Task: estimate the SevenNet-0 (machine-learned potential) result for the neutral S vacancy (VS) (next to 3 Al and 1 Zn) in ZnAl5S8 (No. 119) (28-atom supercell, referenced to the pure elements).
Answer: formation energy 2.88 eV

Q: What does r2SCAN+SOC give for a neutral native Sr interstitial (Sr_i) in SrInBi2 (No. 123) (32-atom supercell, referenced to the pure elements) (remark: doubtful: it includes the strain energy of another functional's geometry)?
A: The formation energy is -0.23 eV.

Task: estimate the r2SCAN result for the neutral Mg vacancy (VMg) in Mg2HfIn (No. 123) (32-atom supercell, referenced to the pure elements).
Answer: formation energy 1.56 eV

Q: What does r2SCAN+D4 give for the neutral Sr vacancy (VSr) in SrAu4Sb (No. 216) (24-atom supercell, referenced to the pure elements) (remark: doubtful: it includes the strain energy of another functional's geometry)?
A: The formation energy is 3.50 eV.

Q: What does r2SCAN give for the neutral Y vacancy (VY) in CsCl-type YAg (Ag-rich limit, 32-atom supercell)?
A: The formation energy is 1.46 eV.

Q: What does r2SCAN give for a neutral C vacancy (site 5 of 7) in Hf3Nb3TiC7 (Cm) (42-atom cell, from the pure elements)?
A: The formation energy is 0.51 eV.

Task: estimate the PET-OMat-S (machine-learned potential) result for the neutral Ag vacancy (VAg) in CaAgRhH6 (No. 216) (72-atom supercell, referenced to the pure elements).
Answer: formation energy -0.06 eV

Task: estimate the HSE06 result for the neutral N vacancy (VN) (site 1 of 2) in Hf2Nb2CN2 (No. 44) (35-atom supercell, referenced to the pure elements) (remark: doubtful: it includes the strain energy of another functional's geometry).
Answer: formation energy 2.61 eV

Q: What does HSE06 give for a neutral native Al interstitial (Al_i) in SrMg2Au4Al (No. 166) (32-atom supercell, referenced to the pure elements) (remark: doubtful: it includes the strain energy of another functional's geometry)?
A: The formation energy is 0.27 eV.

Task: estimate the HSE06 result for a neutral Pt-on-Mg antisite (PtMg) in Sr2MgPt4Ga3 (No. 115) (40-atom supercell, referenced to the pure elements) (remark: doubtful: it includes the strain energy of another functional's geometry).
Answer: formation energy 0.53 eV

Q: What does HSE06 give for a neutral Al-on-In antisite (AlIn) in Sc5In2AlN8 (No. 21) (48-atom supercell, referenced to the pure elements) (remark: doubtful: it includes the strain energy of another functional's geometry)?
A: The formation energy is -2.82 eV.

Q: What does MACE-MPA-0 (machine-learned potential) give for a neutral Ca-on-Bi antisite (CaBi) in Ca4PtBiO (No. 107) (35-atom supercell, referenced to the pure elements)?
A: The formation energy is 3.58 eV.

Q: What does HSE06 give for a neutral N-on-Zn antisite (NZn) in Ti3ZnN (No. 194) (30-atom supercell, referenced to the pure elements) (remark: doubtful: it includes the strain energy of another functional's geometry)?
A: The formation energy is 0.80 eV.

Task: estimate the r2SCAN+D3(BJ)-ATM result for the neutral Ca vacancy (VCa) (site 3 of 3) in Ca5Mg (No. 123) (Ca-rich limit, 24-atom supercell).
Answer: formation energy 1.33 eV

Q: What does PBEsol give for a neutral Ti-on-Cr antisite (TiCr) in Ti2CrRh (No. 123) (32-atom supercell, referenced to the pure elements)?
A: The formation energy is 0.29 eV.

Q: What does r2SCAN give for the neutral Se vacancy (VSe) (site 2 of 3) in MgZn7S5Se3 (No. 156) (48-atom supercell, referenced to the pure elements)?
A: The formation energy is 3.65 eV.

Task: estimate the r2SCAN+D3(BJ) result for the neutral S vacancy (VS) (site 3 of 7) in Mo4S7Te (No. 156) (36-atom supercell, referenced to the pure elements).
Answer: formation energy 3.46 eV

Q: What does PBEsol give for neutral Xe in an interstitial position (Xe_i) in Cs2GeSe4 (No. 2) (28-atom supercell, referenced to the pure elements)?
A: The formation energy is 1.23 eV.

Task: estimate the r2SCAN result for a neutral Ti vacancy (site 2 of 2) in Ti5TaSb2 (P-4m2) (32-atom cell, from the pure elements).
Answer: formation energy 1.47 eV

Task: estimate the r2SCAN result for the neutral Ti vacancy (VTi) in TiSi4C5 (No. 44) (50-atom supercell, referenced to the pure elements).
Answer: formation energy 6.76 eV

Q: What does r2SCAN+D3(BJ)-ATM+SOC give for the neutral Pd vacancy (VPd) in CuPt-type PdAg (Pd-rich limit, 32-atom supercell) (remark: doubtful: it includes the strain energy of another functional's geometry)?
A: The formation energy is 1.57 eV.

Q: What does r2SCAN give for a neutral Ar interstitial in Ti10Al3Sb3 (P-62m) (32-atom cell, from the pure elements)?
A: The formation energy is 4.26 eV.

Task: estimate the r2SCAN result for a neutral In-on-Ga antisite (InGa) (site 1 of 2) in InGa2AlAs4 (No. 6) (32-atom supercell, referenced to the pure elements).
Answer: formation energy 0.19 eV

Task: estimate the MACE-MPA-0 (machine-learned potential) result for the neutral Y vacancy (VY) (next to 3 S and 3 Se) in Y3SeS2 (No. 164) (24-atom supercell, referenced to the pure elements).
Answer: formation energy 0.88 eV

Q: What does r2SCAN give for a neutral native As interstitial (As_i) in In4GaAsSb4 (No. 160) (30-atom supercell, referenced to the pure elements)?
A: The formation energy is 2.19 eV.

Q: What does r2SCAN+SOC give for the neutral Al vacancy (VAl) (next to 6 Al and 6 Ti) in Ti5NbAl2C4 (No. 156) (48-atom supercell, referenced to the pure elements) (remark: doubtful: it includes the strain energy of another functional's geometry)?
A: The formation energy is 3.01 eV.

Q: What does r2SCAN give for a neutral Ag vacancy in Pd6NiAg (P4/mmm) (32-atom cell, from the pure elements)?
A: The formation energy is 1.45 eV.

Q: What does PET-OMAD-S (machine-learned potential) give for the neutral Al vacancy (VAl) in La2CuAl3 (No. 194) (36-atom supercell, referenced to the pure elements)?
A: The formation energy is 1.27 eV.

Q: What does r2SCAN give for a neutral Ti-on-Co antisite (TiCo) (next to 8 Co, 3 Nb and 1 Ti) in TiTaNb2Co12 (No. 160) (48-atom supercell, referenced to the pure elements) (remark: doubtful: the cells may differ in a second way, such as a distortion that only some of them made, so their differences needn't come from the stated change)?
A: The formation energy is 0.26 eV.

Q: What does MACE-MPA-0 (machine-learned potential) give for the neutral vanadium vacancy (Vac_V) (next to 8 Ru and 6 V) in V5Ru6Si (No. 65) (36-atom supercell, referenced to the pure elements)?
A: The formation energy is 1.45 eV.

Task: estimate the HSE06 result for a neutral La-on-Sr antisite (LaSr) in SrLaPSe (No. 160) (28-atom supercell, referenced to the pure elements) (remark: doubtful: it includes the strain energy of another functional's geometry).
Answer: formation energy -0.38 eV

Task: estimate the PBEsol result for the neutral Te vacancy (VTe) in TeOSe (No. 11) (24-atom supercell, referenced to the pure elements) (remark: doubtful: it includes the strain energy of another functional's geometry).
Answer: formation energy 2.62 eV